Cu$_2$Co$_2$In$_3$Sn [Pmm2] by DFT-PBEsol → formation enthalpy 0.08 eV atom⁻¹